rhombohedral BaIr (R$\bar{3}$m) (under an applied pressure of 8 GPa) was studied in vdW-DF (remark: doubtful), where its net moment equals 0.00 μB/atom.
monoclinic CrAs$_2$ (C2/m) (uniaxial strain ε = +3% along [001]) was studied in DFT-PBEsol, where its volume equals 15.0 Å³/atom.
A15 W3Si (Pm-3n) was studied in MACE-MPA-0 (machine-learned potential), where its highest zone-centre vibration of the computed cell equals 310.6 cm⁻¹.
Within DSH, triclinic AgZn$_2$I$_5$ (P1) (under an applied pressure of 1.5 GPa) is found to have a calculated smallest direct gap of 4.112 eV.
Within RPA@r2SCAN, CsCl-type MoAl is found to have an energy of formation of 0.09 eV/atom.
tetragonal Ir$_5$CuAl$_4$ (P4/mmm) was studied in N12, where its volume equals 13.2 Å³/atom.
Within MS-B86bl, monoclinic GeAs (C2/m) is found to have a density of states within about 0.4 eV of the Fermi level of 0.051 states/eV per atom.
monoclinic HfTaZrSi$_6$ (P2) was studied in DFT (r2SCAN), where its energy of formation equals -0.48 eV/atom.